Simulation summary

NbNi5Ga4 [P4/mmm] by DFT-r2SCAN => principal EFG component Vzz at the Nb site -0.28 ×10²¹ V/m², niobium electric field gradient (EFG) asymmetry parameter 0.00, absolute value of eQV_zz/h at the niobium nucleus 2.14 MHz, highest NQR transition frequency for Nb 0.356 MHz
C6H16Cl4N2Pb [P21/c] by r2SCAN+rVV10 => E above hull 142 meV/atom, cohesion energy 3.89 eV per atom, volumetric mass density 2.28 g cm⁻³, energy of formation including the spin-orbit interaction -0.380 eV per atom
α-LiUO2(PO4) [P-1] by DFT-r2SCAN => elastic constant C11 76.3 GPa, elastic constant C12 26.1 GPa, elastic constant C13 50.9 GPa, elastic constant C22 73.2 GPa, elastic constant C23 52.8 GPa, elastic constant C33 114 GPa
BaAuIn2Al [I4mm] by DFT-r2SCAN => 5d-projected local density of states at the Fermi level per eV per barium atom 0.52, 5d-projected local density of states at the Fermi level per eV per gold atom 0.083, 5s-projected local density of states at the Fermi level per eV per indium atom 0.076, 5p-projected local density of states at the Fermi level per eV per indium atom 0.42, 3p-projected local density of states at the Fermi level per eV per aluminum atom 0.34